Computed values

Calculations on Zn on a lattice site complexed with Zn on a lattice site in silicon-I (defect charge -1, spin quantum number 1/2, local symmetry approx. C2h) with PBEsol on HSE06 geometries (remark: probably depends on the cell's size) yield a sum of Si atomic spin populations of 0.90 electrons and a sum of Zn atomic spin populations of 0.10 electrons.